First-principles data

DFT-r2SCAN predicts that half-Heusler ZrRhSb has a B0 of 149 GPa.
DFT-HSE06 gives weberite-type Nd3NbO7 (Cmcm, No. 63) a formation energy per atom of -3.35 eV per atom.
DFT-HSE06 predicts that orthorhombic HfSnO4 (Pnc2, No. 30) has a cell volume per atom of 12.1 Å³ per atom.
DFT-r2SCAN predicts that melilite-type Ba2MnSi2O7 has a theoretical density of 4.41 g/cm³, an energy relative to competing phases of -22 meV atom⁻¹ and a cohesion energy of 6.08 eV per atom.
DFT-r2SCAN predicts that ThNi2B2 (C2/c) has a net spin moment of 0.00 μB per atom.
DFT-r2SCAN predicts that monoclinic Cu5V2O10 (C2/m, No. 12) has a max. atomic moment of 0.65 Bohr magnetons and a volume magnetization μ0M of 0.00 T.
DFT-r2SCAN gives orthorhombic ordered CaSb0.5As0.5 (P2_12_12_1, No. 19) a computed band gap Eg of 0.00 eV.
r²SCAN+U gives orthorhombic KTi2F7 (Amm2, No. 38) a formation energy per atom of -3.58 eV per atom.
DFT-r2SCAN predicts that rhombohedral La2Co3Zn14 (R-3m, No. 166) has a formation energy per atom of -0.23 eV per atom.
DFT-PBE predicts that cubic Li2MgGa (Fm-3m, No. 225) has a formation energy per atom of -0.21 eV per atom.
r²SCAN+rVV10 predicts that tetragonal ordered Cs0.5Na0.5Te (I4/mcm, No. 140) has a formation energy per atom of -0.85 eV per atom.
DFT-PBE gives YMnPd2Sb2 (P-4m2) a cell volume per atom of 22.3 Å³ per atom.